Q: What does r²SCAN give for MoAlSb (I4mm, #107)?
A: The occupied Sb 5p band center relative to the Fermi level is -4.69 eV.

Q: What does r²SCAN give for RhHf3S6 (R-3, #148)?
A: The DOS at E_F with SOC is 0.32 per eV per atom and the E_coh (SOC) is 5.63 eV per atom.

Q: What does r²SCAN+rVV10 give for MgCO3·3H2O nesquehonite?
A: The average Bader volume of Mg is 4.7 Å^3, the average Bader volume of H is 1.7 Å^3, the average Bader volume of C is 3.4 Å^3 and the average Bader volume of O is 16.6 Å^3.

Q: What does r²SCAN give for Fe2Ni6Ge (C2/m)?
A: The volume magnetization μ_0M is 1.11 T and the spin polarisation at the Fermi level is -54 %.